{"formula": "polar orthorhombic hafnium(IV) oxide", "sg": "Pca21, orthorhombic", "case": "F(O) center, charge 0, spin 1/2, on the O site with 3 Hf at a mean 2.10 Å, about C1 symmetry, nucleus: Hf with 7 O at 2.03 to 2.27 Å, 5.77 Å from the atom with the most spin", "xc": "DD-PBE0 on HSE06 geometries", "remark": "hardly checked against measurements for such a metal; this charge is never the stable one; the electron may be partly the host's own; the orbital term is left out, and may be large; the isotropic part lacks core polarization", "isotropic hyperfine coupling constant of ¹⁷⁷Hf [MHz]": 14.2, "b(¹⁷⁷Hf) in A∥ = a + 2b [MHz]": 0.36}